First-principles data

At the r2SCAN level, Ag2BeSnS4 (I-4) (300 K) shows an upper cut-off frequency enclosing 50% of the integrated spectral thermal conductivity κ(ω) for 100 nm grains of 37 cm^-1 and an upper cut-off frequency enclosing 90% of the integrated spectral thermal conductivity κ(ω) for 100 nm grains of 108 cm^-1.